First-principles data

- N vacancy near the interface of Si<sub>3</sub>N<sub>4</sub> deposited on the polar faces of GaN, 0.8 Å into GaN from interface 2, N-face GaN (000-1) / Si<sub>3</sub>N<sub>4</sub>, mixed 3 Ga, 1 Si coordination: HSE06 (remark: one site in one model; a metastable level; not converged with the cell's size; this method missed its lab check) E(0/-1) − E<sub>V</sub>, with E<sub>V</sub> of GaN 1.96 eV, (0/-1) charge transition level below the CBM of GaN 1.25 eV, Fermi level above the amorphous Si<sub>3</sub>N<sub>4</sub> VBM at which charge states 0 and -1 have equal formation energy 1.68 eV, separation between the amorphous Si<sub>3</sub>N<sub>4</sub> conduction-band edge and the 0/-1 trap level, E<sub>C</sub> − E<sub>t</sub> 2.76 eV
- N substituting for O near the interface of Al<sub>2</sub>SiO<sub>5</sub> on GaN(0001), 0.8 Å into amorphous Al<sub>2</sub>SiO<sub>5</sub> from interface 1, Ga face (0001) of GaN against Al<sub>2</sub>SiO<sub>5</sub>, site bonded to 2 Al + 1 Ga: HISS (remark: one site in one model; a metastable level in HSE06; not converged with the cell's size; the same calculation in HSE06 missed its lab check) E(+2/+1) − E<sub>V</sub>, with E<sub>V</sub> of GaN 2.23 eV, E(+1/0) − E<sub>V</sub>, with E<sub>V</sub> of GaN 0.92 eV
- S on N's site with added H near the interface of Al2O3 on GaN(0001), 4.1 Å inside GaN from interface 1, Al<sub>2</sub>O<sub>3</sub>/GaN on the (0001) Ga face: HSE06 (remark: one site in one model; a metastable level; this method missed its lab check) E(+1/0) − E<sub>V</sub>, with E<sub>V</sub> of GaN 1.58 eV
- Ga-vacancy defect near the interface of a pseudomorphically strained Al<sub>0.25</sub>Ga<sub>0.75</sub>N epilayer on GaN(0001), 4.2 Å into the GaN from interface 2 (N-face (000-1) GaN against Al<sub>0.25</sub>Ga<sub>0.75</sub>N), site bonded to 4 N: HISS (remark: one site in one model; the defect moves or rebonds away from this site; includes a wider rearrangement of the stack; the same calculation in HSE06 missed its lab check) E(+4/+3) − E<sub>V</sub>, with E<sub>V</sub> of GaN 0.36 eV, E(+3/0) − E<sub>V</sub>, with E<sub>V</sub> of GaN 1.05 eV
- Ga vacancy near the HfO<sub>2</sub>/GaN(0001) interface, 1.6 Å into the GaN from interface 2 (N-face (000-1) GaN against HfO<sub>2</sub>), site bonded to 4 N: HSE06 (remark: one site in one model; the defect moves or rebonds away from this site; includes a wider rearrangement of the stack; not converged with the cell's size; this method missed its lab check) E(+4/+2) − E<sub>V</sub>, with E<sub>V</sub> of GaN 1.09 eV, (+4/+2) charge transition level below the CBM of GaN 2.12 eV, Fermi level above the amorphous HfO<sub>2</sub> VBM at which charge states +4 and +2 have equal formation energy 1.76 eV, separation between the amorphous HfO<sub>2</sub> conduction-band edge and the +4/+2 trap level, E<sub>C</sub> − E<sub>t</sub> 3.79 eV
- a Ga vacancy near the interface of SiO2 on GaN(1-100), 6.3 Å into the GaN from interface 1, at a site bonded to 4 N: TASK (remark: one site in one model; one charge is only metastable; the defect moves or rebonds away from this site; the same calculation in HSE06 missed its lab check) E(+4/+3) − E<sub>V</sub>, with E<sub>V</sub> of GaN -0.86 eV